| Formula | System | Functional | Remark | Result |
|---|---|---|---|---|
| organosilicate glass (SiCOH) with CH3/Si = 2/3 (Si27C18O45H54 model) | reaction Si-CH3 + H2O → Si-OH + CH4 of one molecule with one Si-CH3 bond, single representative site, Si-C length 1.84 Å, attacked Si coordination 3 O + 1 C, leaving C coordination 3 H + 1 Si, angles at C of 110, 111 and 111 deg to the bond, intact molecule beside it | r²SCAN+rVV10 | the glass is a bond-switching model | distance from the attacked Si to the leaving C 1.85 Å; distance from the attacked Si to the molecule's O 5.21 Å; distance from the molecule's O to the transferred H 0.97 Å; distance from the leaving C to the transferred H 3.91 Å |
| hydrogenated amorphous silicon carbonitride (SiCN:H) with 39% H (modelled as Si36N22C28H54) | reaction Si-C + HF → Si-F + H-C of one molecule with one Si-C bond, at one 1.91 Å bond picked as typical, with the attacked Si bonded to 1 N and 3 C, and the leaving C to 4 Si at angles of 99°, 102° and 108° to the bond, with the molecule beside it, before it reacts | r²SCAN+rVV10 | the glass is a bond-switching model | distance from the attacked Si to the leaving C 1.91 Å; distance from the attacked Si to the molecule's F 3.22 Å; distance from the molecule's F to the transferred H 0.99 Å; distance from the leaving C to the transferred H 2.92 Å |
| amorphous SiC:H dielectric whose H atomic fraction is 42% (represented by Si40C44H60) | reaction Si-CH3 + H2O → Si-OH + CH4 of one molecule with one Si-CH3 bond, at one 1.88 Å bond picked as typical, with the attacked Si bonded to 1 H and 3 C, and the leaving C to 3 H and 1 Si at angles of 109°, 111° and 115° to the bond, with the molecule beside it, before it reacts | r²SCAN+rVV10 | the glass is a bond-switching model | distance from the attacked Si to the leaving C 1.88 Å; distance from the attacked Si to the molecule's O 5.78 Å; distance from the molecule's O to the transferred H 0.97 Å; distance from the leaving C to the transferred H 5.58 Å |
| H-containing amorphous SiBCN (8 at.% H, simulated as Si28B24N54C8H10) | reaction Si-C + H2O → Si-OH + H-C of one molecule with one Si-C bond, at one 2.01 Å bond picked as typical, with the attacked Si bonded to 2 N and 2 C, and the leaving C to 4 Si at angles of 91°, 115° and 117° to the bond, with the molecule beside it, before it reacts | r²SCAN+rVV10 | the glass is a bond-switching model | distance from the attacked Si to the leaving C 2.16 Å; distance from the attacked Si to the molecule's O 1.77 Å; distance from the molecule's O to the transferred H 0.97 Å; distance from the leaving C to the transferred H 2.07 Å |
| OSG network (SiCOH) of composition Si32C16O48H32 whose bridging units are 25% CH2 | reaction Si-C + H2 → Si-H + H-C of one molecule with one Si-C bond, final state, single site selected for low ETS, initially d(Si–C) = 1.88 Å, attacked Si bonded to 1 O + 3 C, leaving C to 2 H + 2 Si at θ = 107°, 108°, 117° from this bond | r²SCAN+rVV10 | the glass is a bond-switching model | distance from the attacked Si to the leaving C 3.48 Å; distance from the attacked Si to the molecule's attacking H 1.47 Å; distance from the molecule's attacking H to the transferred H 2.51 Å; distance from the leaving C to the transferred H 1.09 Å |